Calculated properties

Formula, System, Method, Remark, Result
amorphous form of InGaZnO₄, "O atom (neighbours Ga at 1.93 Å (which has 5 O), Zn at 2.15 Å (4 O), In at 2.23 Å (6 O), In at 2.23 Å (4 O); 2.47 Å from the defect) at an O vacancy (charge +2; the missing O was bonded to 1 In, 1 Ga and 1 Zn; nearest metals Ga at 2.1 Å, Zn at 2.1 Å, In at 2.5 Å, Ga at 3.0 Å and Zn at 3.4 Å), 1 eV broadening, energy scale calibrated to ZnO's measured peak", r2SCAN with half a core hole, such values missed their lab check; a learned potential made the glass, O K-edge absorption threshold (taken at a cross-section of 0.25 Mb) 531.64 eV; O K-edge XAS centroid (528–548 eV) 538.57 eV; location of the 1st of 4 maxima in the O K-edge absorption cross-section 533.3 eV; O K-edge NEXAFS peak energy (2nd peak out of 4) 535.3 eV; hν at O K-edge XAS peak 3 of 4 539.9 eV; oxygen K-edge absorption peak energy (4th of 4 peaks) 544.7 eV
amorphous In-Ga-Zn-O (In:Ga:Zn = 1:2:1), "O atom (neighbours Ga at 1.86 Å (which has 4 O), Ga at 1.91 Å (4 O), In at 2.14 Å (5 O)), defect-free, quenched sample 4, 1 eV broadening, energy scale calibrated to ZnO's measured peak", r2SCAN with a full core hole, such values missed their lab check; a learned potential made the glass, O K-edge absorption threshold (taken at a cross-section of 0.25 Mb) 532.41 eV; O K-edge XAS centroid (528–548 eV) 538.53 eV; location of the 1st of 4 maxima in the O K-edge absorption cross-section 534.0 eV; O K-edge NEXAFS peak energy (2nd peak out of 4) 537.0 eV; hν at O K-edge XAS peak 3 of 4 539.5 eV; oxygen K-edge absorption peak energy (4th of 4 peaks) 545.8 eV
amorphous oxide of In and Zn in the atomic ratio 1:1, "O atom (neighbours Zn at 2.03 Å (which has 4 O), In at 2.09 Å (5 O), In at 2.19 Å (6 O), In at 2.27 Å (6 O)), defect-free, quenched sample 1, 1 eV broadening, energy scale calibrated to ZnO's measured peak", r2SCAN with half a core hole, such values missed their lab check; a learned potential made the glass, O K-edge absorption threshold (taken at a cross-section of 0.25 Mb) 531.53 eV; O K-edge XAS centroid (528–548 eV) 538.39 eV; location of the 1st of 3 maxima in the O K-edge absorption cross-section 533.8 eV; O K-edge NEXAFS peak energy (2nd peak out of 3) 535.8 eV; hν at O K-edge XAS peak 3 of 3 538.7 eV
amorphous In-Ga-Zn-O (In:Ga:Zn = 1:3:2), "mean spectrum of 8 random O atoms, defect-free, quenched sample 1, 1 eV broadening, energy scale calibrated to ZnO's measured peak", r2SCAN with a full core hole, such values missed their lab check; a learned potential made the glass, O K-edge absorption threshold (taken at a cross-section of 0.25 Mb) 532.17 eV; O K-edge XAS centroid (528–548 eV) 538.76 eV; location of the 1st of 2 maxima in the O K-edge absorption cross-section 534.9 eV; O K-edge NEXAFS peak energy (2nd peak out of 2) 539.9 eV